DFT results

| crystal | symmetry | system | functional | remark | total magnetic moment per atom [μB per atom] | experimental value |
|---|---|---|---|---|---|---|
| orthorhombic Co3Si (110) surface | Cmcm | slab thickness = 14.2 Å | BLYP | - | 0.77 | - |
| rhombohedral ordered RbMo0.5W0.5Br6 | R-3m | - | DFT-LDA | - | 0.12 | - |
| GdRu2B2 | Fddd | (010) surface, 4.4 Å film | r2SCAN meta-GGA | - | 1.43 | - |
| Fe4Co6NiPd5 | P-1 | - | HISS | - | 1.69 | - |
| trigonal Ni2Co3Rh (11-20) surface | P3m1 | slab thickness = 7.6 Å | r2SCAN meta-GGA | - | 1.35 | - |
| CuO2Br | R-3m | (11-20) surface, 9.4 Å film | HISS | - | 0.25 | - |
| FeRh4Si2 | R-3m | (10-11) surface, 3.5 Å film | rMS-RPBEl | - | 0.69 | - |
| tetragonal PtGdSi (110) surface | I41md | slab thickness = 7.2 Å | DFT (PBEsol) | - | 2.37 | - |
| trigonal FeRbO6I | P312 | - | r²SCAN+rVV10 | - | 0.22 | - |
| monoclinic CoBaTe2O8 (100) surface | C2/m | slab thickness = 4.2 Å | DFT (PBEsol) | - | 0.08 | - |
| trigonal NiBa2F6 | P-3m1 | - | r²SCAN+rVV10 | - | 0.22 | - |
| hexagonal Pt3Fe (0001) surface | P63/mmc | slab thickness = 8.9 Å | TASK | - | 1.24 | - |
| trigonal BiIr2O6 (11-20) surface | P-31m | slab thickness = 5.3 Å | HISS | not the ground state | 0.11 | - |
| monoclinic BiMnCuSe3 (001) surface | P21/m | slab thickness = 16.5 Å | DFT (PBEsol) | not the ground state | 0.83 | - |
| monoclinic Co2MnSe6 | C2/m | 2D sheet, 2L | HSE06 hybrid DFT | - | 0.28 | - |
| hexagonal AlNi5 (10-10) surface | P-62m | slab thickness = 11.2 Å | r2SCAN meta-GGA | - | 0.43 | - |
| tetragonal AlNiS2 | I-42d | - | r2SCAN meta-GGA | - | 0.25 | - |
| CrCaO3 | - | (001) slab, approx. thickness 8 Å, Se instead of the outermost O | r2SCAN meta-GGA | - | 0.53 | - |
| WCr2 | I4/mmm | (001) surface, 13.2 Å film | SCAN+rVV10 | doubtful | 0.49 | - |
| CoPdNi3 | R3m | - | DFT (PBEsol) | - | 0.78 | - |
| hexagonal Ni3Mg | P63/mmc | - | HSE06 hybrid DFT | - | 0.41 | - |
| PuP | Fm-3m | - | HSE06 hybrid DFT | - | 2.49 | saturation moment per atom 0.21 μB (NaCl type, magnetization) |
| Co8Ga | I4/mmm | (001) surface, 5.2 Å film | DFT (PBEsol) | - | 1.48 | - |
| CrBr2 | P42/mnm | - | HSE06 hybrid DFT | - | 1.33 | - |